DFT results

Calculations on hexagonal MoP [P6̄m2] (WC structure, sheared on the (101̄0) plane in the [1̄21̄0] direction, all other stresses zero) with RPBE (remark: the same calculation in r2SCAN missed its lab check) yield an ideal shear strength (first maximum of the true stress) of 14.5 GPa.
Calculations on hexagonal Pd₂Si [P6̄2m] (Fe₂P structure, sheared on the (0001) plane in the [1̄21̄0] direction, all other stresses zero) with RPBE (remark: the same calculation in r2SCAN missed its lab check) yield an ideal shear strength (first maximum of the true stress) of 8.84 GPa.
Calculations on cubic GaP [F4̄3m] ((111)[11̄0] shear loading, all other σ_ij = 0) with r2SCAN (remark: this method missed its lab check) yield an ideal shear strength (first maximum of the true stress) of 9.54 GPa and a ratio of ideal shear strength to shear modulus of 0.200.